When MgHf$_2$Ir$_3$ (P4/mmm) is calculated with DFT (PBEsol), the lowest q = 0 optical phonon frequency ν$_{opt}$ (minus sign if imaginary) is 67.92 cm⁻¹. We ran DFT-LDA on GaB3P2Sb2 (Cmm2) and found that its formation energy from the elements is 0.18 eV per atom. We ran r2SCAN meta-GGA on Ga$_5$P$_3$Se$_3$ (Pmm2) and found that its electron band mass is 0.22 m_e. When In2Al2AsSb3 (P3m1) is calculated with PBEsol+SOC (remark: without LO-TO splitting), the highest phonon wavenumber at q = 0 (without LO–TO splitting) is 341 cm⁻¹. We ran HSE06 hybrid DFT on Ti$_2$RuSi$_2$ (Immm) ((001) biaxial strain, ε = -0.8%) and found that its electronic density of states near the Fermi level (within about 0.2 eV) is 0.471 states/eV per atom, its energy relative to the unstrained structure is 2.617 meV per atom and its average in-plane normal stress (+ tensile, − compressive) is -3.894 GPa. When Sc$_3$Y$_2$N$_5$ (Immm) is calculated with PET-OMAD-S (machine-learned potential), the formation energy from the elements is -1.96 eV per atom. We ran PET-OMat-S (machine-learned potential) on MgZnS$_2$ (R3m) ((0001) biaxial strain, ε = -4.5%) and found that its average volume per atom is 20.4 Å³ per atom. We ran DFT (PBEsol) on CsGeP (P3m1) (remark: without LO-TO splitting) and found that its highest phonon wavenumber at q = 0 (without LO–TO splitting) is 322 cm⁻¹. When Al$_4$P$_2$AsSb (R3m) ((0001) biaxial strain, ε = +3%) is calculated with r2SCAN meta-GGA, the lattice parameter a is 4.146 Å, the lattice constant c is 39.05 Å, the D$_{calc}$ is 3.140 g/cm3, the mean nearest-neighbour distance is 2.437 Å, the shortest Sb–X distance (X in the first shell) is 2.601 Å and the d$_{max}$ from Sb to its first coordination shell is 2.661 Å. When RuCoNiAl$_3$ (P4mm) is calculated with r2SCAN+rVV10, the electronic density of states near the Fermi level (within about 0.2 eV) is 0.351 states/eV per atom. When HfZrMoIr (P4mm) is calculated with RPA@r2SCAN, the formation energy from the elements is -0.53 eV per atom. We ran mBEEF on ZnCdS2 (Pmc21) (remark: doubtful: it includes the strain energy of another functional's geometry) and found that its mixing energy relative to CdS and ZnS in the P63mc structure is 14.77 meV per atom. When Cu2Sb-type manganese aluminum germanide (uniaxial ε_[001] = +2%, ε$_⊥$ = 0) is calculated with PBEsol+SOC, the magnetic moment is 0.72 μ_B/atom. When unstrained MnAlGe (Cu2Sb type, P4/nmm) is measured, the saturation moment per atom is 0.567 μB. We ran DFT (PBEsol) on WCdAl$_2$ (I4/mmm) (remark: doubtful: it relaxed to a cell whose proportions differ from the given one's by over 8%) and found that its electronic density of states near the Fermi level (within about 0.4 eV) is 0.202 states/eV per atom and its highest Γ-point phonon frequency of the simulation cell is 347.7 cm⁻¹. We ran r2SCAN meta-GGA on LiRhTe$_2$ (P-3m1) and found that its average volume per atom is 21.9 Å³ per atom. We ran DFT-LDA on monoclinic Ba$_2$BiTaO$_6$ and found that its average volume per atom is 15.3 Å³ per atom.